DFT results

DD-r2SCAN gives a vacancy of C in C (Fd-3m) (net spin 2 μB at charge 0 and 3 μB at charge -1, in a metastable form at charge 0) (remark: such values missed their lab check) a PL FWHM (0 K, electron capture, initial charge 0) of 0.21 eV and a full width at half maximum of the emission band at 0 K for hole capture at charge -1 of 0.23 eV.